Simulation summary

[PET-OMat-S (machine-learned potential)] WC-type vanadium(III) nitride(11-20) surface, 4.1 Å film: surface energy = 3.09 J/m²
[PW91] BNbO4(110) surface [I41/amd], 6.7 Å film (remark: doubtful: it includes the strain energy of another functional's geometry): surface energy = 1.31 J/m²
[PET-MAD-S 1.6 (machine-learned potential)] CGe2Pb(11-20) surface [P-6m2], 3.9 Å film: surface energy = 0.95 J/m²
[DFT-LDA] IrSn2(111) surface [Fm-3m], 7.3 Å film (remark: doubtful: it includes the strain energy of another functional's geometry): surface energy = 0.90 J/m²